Computed values

Pd3In (space group Pm-3m) was studied in RPBE (remark: not checked against measurements), where its squared intraband plasma frequency in energy units, ħ²ω_p² equals 24.8 eV².